Ag4Mn3Te8 in R-3m was studied in r2SCAN+rVV10, where its V$_{zz}$ at the Mn nucleus equals 0.36 ×10²¹ V/m², its asymmetry parameter η of the Mn EFG tensor equals 0.82, its magnitude of C$_Q$(Mn) equals 2.85 MHz and its max. NQR freq. (Mn) equals 0.775 MHz.
Within r²SCAN, orthorhombic intermetallic BaZnSn$_4$ in Cmcm is found to have a C$_{abs}$/V of a small sphere in water (400–700 nm) of 13 μm²/μm³ and a C$_{abs}$/V of a small sphere in water (700–1350 nm) of 3.7 μm²/μm³.
Within r²SCAN, triclinic intermetallic BaSr$_6$Ca$_3$ in P$\bar{1}$ is found to have a g(E$_F$) of 0.99 per eV per atom.
tetragonal intermetallic MnCoGa in I4mm was studied in r²SCAN, where its d ln M/d ln V equals 0.29 and its inverse volume compressibility equals 155 GPa.
C11H20Cl3NO3 in P21 was studied in r2SCAN+rVV10 shifted to the HSE06 gap, where its zero-frequency electronic refractive index equals 1.60, its optical dielectric constant equals 2.56, its refractive index at 589 nm equals 1.61, its Δn(λ → ∞) equals 0.037, its birefringence Δn at 589 nm equals 0.039 and its Abbe number equals 62.
Within r²SCAN, Sc2Pd8Au in C2/m is found to have an Im ε$_{inter}$ at ħω = 3 eV of 14 and an Im ε$_{inter}$ at ħω = 5 eV of 7.2.
tetragonal Zr$_4$CuAs (zirconium copper arsenide) in P4/mcc was studied in r²SCAN, where its width of the hyperbolic frequency range equals 0.00 eV and its mean interband ε″ (800–2500 nm) equals 44.
Within r2SCAN+rVV10, orthorhombic RbGd$_2$Ag$_3$Te$_5$ (rubidium gadolinium silver telluride) in Cmcm is found to have a V$_{zz}$ at the Rb nucleus of 1.07 ×10²¹ V/m², an asymmetry parameter η of the Rb EFG tensor of 0.82, a magnitude of C$_Q$(Rb) of 3.46 MHz, a max. NQR freq. (Rb) of 1.91 MHz, a V$_{zz}$ at the Gd nucleus of -5.42 ×10²¹ V/m² and an asymmetry parameter η of the Gd EFG tensor of 0.40.